{"compound": "CrPdCl6", "space_group": "C2", "method": "r2SCAN+U+rVV10", "remark": "the magnetic order is undecided", "net spin moment [μB per atom]": 0.25}
{"compound": "ordered In1.5Al0.5Te3", "space_group": "Pm", "method": "r2SCAN meta-GGA", "net spin moment [μB per atom]": 0.00}
{"compound": "CoYSi", "space_group": "Pnma", "method": "r2SCAN meta-GGA", "net spin moment [μB per atom]": 0.00}
{"compound": "AlCsI4", "space_group": "I41/a", "method": "r2SCAN+rVV10", "net spin moment [μB per atom]": 0.00}
{"compound": "ordered LiI0.5Br0.5", "space_group": "R3", "method": "DFT (PBE)", "net spin moment [μB per atom]": 0.00}
{"compound": "Ti3Sb", "space_group": "Cmcm", "method": "DFT (PBE)", "net spin moment [μB per atom]": 0.00}
{"compound": "LuLa3Ge3", "space_group": "R3c", "method": "r2SCAN meta-GGA", "net spin moment [μB per atom]": 0.00}
{"compound": "NiMg2Ce", "space_group": "Cmcm", "method": "r2SCAN meta-GGA", "net spin moment [μB per atom]": 0.01}